Calculated properties

compound	symmetry	method	result
Co2Te3O7(SeO3)	Pnma, no. 62	r2SCAN+U	heat of formation -1.18 eV per atom
LaMgNiGe2	P4/nmm, no. 129	r2SCAN meta-GGA	plasma energy 3.70 eV; root mean square (RMS) electron velocity on the Fermi surface 5.58 ×10⁵ m/s; λ × ρ0 21.6 ×10⁻¹⁶ Ω m²; plasma frequency along the direction where it is lowest 1.78 eV; ħω_p (max) 4.36 eV; ρ0λ along the best axis 16.0 ×10⁻¹⁶ Ω m²
KNa4CuO2S	P4/mmm	r2SCAN meta-GGA	heat of formation -1.24 eV per atom
Y2InGe2	P4/mbm, no. 127	r2SCAN meta-GGA	nearest-neighbour spacing d(Ge–Ge) 2.51 angstrom; shortest In–Ge distance 2.93 angstrom; shortest Y–Ge distance 2.96 angstrom
SbTeAt	C2/m, no. 12	r2SCAN+rVV10	electron DOS effective mass 0.44 m0; electron effective density of states (Nc) at 300 K 7.3e+18 per cm³; splitting between the lowest and second-lowest conduction bands 0.84 eV; hole mass 0.58 m0; mdh* 1.9 m0; hole effective density of states (Nv) at 300 K 6.4e+19 per cm³
LiPdAlF6	P-31c, no. 163	r2SCAN meta-GGA	electron DOS effective mass 47 m0; electron effective density of states (Nc) at 300 K 8e+21 per cm³; gap to the next-higher conduction band in the same spin channel 0.00 eV; mdh* 48 m0; hole effective density of states (Nv) at 300 K 8.4e+21 per cm³; energy separation to the next valence band of the same spin 0.00 eV
Ag5CoF8	I-4, no. 82	r2SCAN+U	mh* (ab plane) 3.2 m0; effective hole mass along the crystallographic c axis 9.0 m0
VRh2Au2	I4/mmm, no. 139	r2SCAN meta-GGA	magnetisation μ0M 0.14 T; spin polarization of the density of states at the Fermi level 24 %
UAsSe4	P2/m, no. 10	r2SCAN+rVV10	shortest As–Se distance 2.70 angstrom; shortest U–Se distance 2.71 angstrom
Fe2Rh5Pd	I4/mmm, no. 139	r2SCAN meta-GGA	bare intraband plasma frequency ħω_p 5.62 eV; smallest principal Drude plasma energy ħω_p 5.44 eV; first (lowest) plasmon energy 8.59 eV; Q_LSP (−ε′/ε″) at 633 nm 0.50; total solar absorptance of an opaque surface 26 %; daylight transmission at 10 nm thickness 10 %
Mn2Fe3Al4	P-3m1, no. 164	r2SCAN meta-GGA	cell volume per atom 13.1 A^3/atom
Ca5Sn2P6	Pbam, no. 55	r2SCAN meta-GGA	shear modulus 30.8 GPa; modulus of elasticity 77.4 GPa; lateral contraction ratio ν 0.26; ρ 3.34 g cm⁻³; hydrostatic bulk modulus 52.4 GPa; elastic anisotropy index Aᵁ 0.64
LaYAuGa	F-43m	r2SCAN meta-GGA	cell volume per atom 25.3 A^3/atom
Bi5Cu2O12	C2/m, no. 12	r2SCAN+U	DOS at EF 0.22 per eV per atom
ordered CsMg0.5Cd0.5Bi	P-4m2, no. 115	r2SCAN+rVV10	average electron effective mass 0.15 m0
Sr6SnO8	Fm-3m, no. 225	r2SCAN meta-GGA	avg. Bader charge (Sr) 1.56 e; avg. Bader charge (Sn) 2.42 e; avg. Bader charge (O) -1.47 e
Ba4RhIn	C2/c	r2SCAN meta-GGA	plasma energy 1.77 eV; root mean square (RMS) electron velocity on the Fermi surface 3.04 ×10⁵ m/s; λ × ρ0 53.7 ×10⁻¹⁶ Ω m²; plasma frequency along the direction where it is lowest 1.26 eV; ħω_p (max) 2.43 eV; ρ0λ along the best axis 33.7 ×10⁻¹⁶ Ω m²
ordered ZnSnSb1.5P0.5	C2, no. 5	r2SCAN+rVV10	cell volume per atom 28.6 A^3/atom
Na2Tl3GaI6	C2/m, no. 12	r2SCAN+rVV10	thallium 6s occupation number per atom 2.0; barycentre of the filled part of the Tl 6s band referenced to the valence band edge Ev -4.51 eV; thallium 6p occupation number per atom 0.9; gallium 4s occupation number per atom 2.0; barycentre of the filled part of the Ga 4s band referenced to the valence band edge Ev -3.48 eV; gallium 4p occupation number per atom 1.1
Ca2Pd2AgIn5	P4/mbm, no. 127	r2SCAN meta-GGA	ε′(633 nm) -14; absorptive part ε2 of the complex permittivity for 633 nm light 15
BeZnSn2As4	I-42m	r2SCAN meta-GGA	Be-site Vzz 0.045 ×10²¹ V/m²; η of the EFG at Be 0.00; size of the Be NMR quadrupolar coupling CQ 0.058 MHz; highest Be NQR frequency 0.029 MHz; Zn-site Vzz 2.11 ×10²¹ V/m²; η of the EFG at Zn 0.00
LiBaNpO5	C2/c, no. 15	HSE06 hybrid DFT	theoretical min. direct gap 3.04 eV; theoretical Eg^SOC 2.62 eV; theoretical lowest direct bandgap including spin-orbit interaction 2.62 eV
CuAuSeS3	P21/m, no. 11	r2SCAN meta-GGA	single-crystal elastic constant C46 8.1 GPa
Rb2MnP2S6	P21/c, no. 14	HSE06 hybrid DFT	theoretical min. direct gap 3.44 eV
Sc4SnO	C2/c	r2SCAN meta-GGA	ε′(633 nm) 1.2; absorptive part ε2 of the complex permittivity for 633 nm light 15
PmPo	Fm-3m	r2SCAN+rVV10	promethium 5d occupation number per atom 2.3; EF-referenced center of mass of the occupied Pm 5d partial DOS -3.00 eV; polonium 6p occupation number per atom 4.4; EF-referenced center of mass of the occupied Po 6p partial DOS -4.23 eV
Sm2HfS5	Pnma, no. 62	r2SCAN meta-GGA	energy spacing of the two uppermost valence bands 0.17 eV
Pd2AgAu	Imma, no. 74	r2SCAN meta-GGA	interband imaginary permittivity ε″ at 3 eV 11; interband imaginary permittivity ε″ at 5 eV 4.8
BaSr4Mo5O15	P4/mmm	r2SCAN+U	average Bader volume of Ba 21.5 Å^3; average Bader volume of Sr 16.3 Å^3; average Bader volume of Mo 10.1 Å^3; average Bader volume of O 12.6 Å^3
Ta2Ir2GaSb	I-42d, no. 122	r2SCAN meta-GGA	avg. Bader charge (Ta) 1.55 e; avg. Bader charge (Ir) -1.80 e; avg. Bader charge (Ga) 0.34 e; avg. Bader charge (Sb) 0.17 e
ZnGaSnSb3	Imm2	r2SCAN+rVV10	shortest Zn–Sb distance 2.62 angstrom; shortest Ga–Sb distance 2.64 angstrom; shortest Sn–Sb distance 2.81 angstrom
Mg2RuIrP2	Ibam, no. 72	r2SCAN meta-GGA	ruthenium 4d occupation number per atom 7.5; EF-referenced center of mass of the occupied Ru 4d partial DOS -3.30 eV; iridium 5d occupation number per atom 8.0; EF-referenced center of mass of the occupied Ir 5d partial DOS -3.94 eV; phosphorus 3p occupation number per atom 4.0; EF-referenced center of mass of the occupied P 3p partial DOS -5.22 eV